Simulation summary

Q: What does GGA-PBEsol give for SrAlSnH (No. 156)?
A: The bulk modulus B is 44 GPa.

Task: estimate the N12 result for CsK$_{2}$F$_{3}$ (No. 164) (remark: without LO-TO splitting).
Answer: top zone-centre optical mode 268 cm-1